Calculated properties

Crystal  Symmetry  Theory  Remark  Mixing energy relative to Na₂LaSbTe₄ and Na₂LaSbS₄ in the P2/m structure [meV per atom]
Na₂LaSbTe₂S₂  P2/m, No. 10  PET-OMAD-S (machine-learned potential)  doubtful: the cell and its end members may not have kept one structure  6.775